According to r2SCAN+SOC, Ta3Nb3C4 (space group Amm2) has a volume of 12.1 Å³/atom.
At the hybrid DFT (HSE06) level, Cd3ZnTe4 (space group R3m) shows a theoretical band gap of 1.54 eV.
According to mBEEF, Ag3Tl2BiO6 (space group C2/m) has a direction-averaged hole mass mh (harmonic mean) of 2.244 m₀.
According to MS-PBEl, Ti6Si2P (space group P-62m) (lattice fixed to that of Ti6Ga2P) has a near-Fermi-level density of states (DOS, window half-width ≈ 0.2 eV) of 0.436 states/eV per atom.
According to rVV10, PbBi2S4 (space group R-3m) has a heat of formation of -0.55 eV atom⁻¹.
At the HISS level, La3As2S (space group Immm) shows a softest optical mode frequency at q = 0 (negative if unstable) of 97.70 cm^-1.
According to DFT (PBEsol), ScTi5 (space group P-62m) has an elastic stiffness constant C33 of 181.3 GPa, an elastic stiffness constant C44 of 45.33 GPa, a Drude ħω_p (rms average over x, y and z) of 2.917 eV, an in-plane Drude plasma frequency of 3.162 eV, a ħω_p,c of 2.352 eV and a product of resistivity and electron mean free path, averaged over directions of 17.27 10⁻¹⁶ Ω m².
According to EV93, Cd3WN4 (space group I-42m) has a theoretical lowest direct bandgap of 2.040 eV.